Ru(0001) (clean surface), reaction Hf(NMe2)4 → C8H23HfN4* + H* (by C-H scission; Hf(NMe2)4 = tetrakis(dimethylamido)hafnium) at a full inhibitor layer of isopropanol (bound by iPrOH → C3H7O* + ½ H2; 3.8 per nm²), cell footprint 1.57 nm² | optB88-vdW//r2SCAN+rVV10 (remark: not checked against measurements; the inhibitors move aside, over an unknown barrier) | reaction energy (from the separated reactants to the adsorbed products) -0.06 eV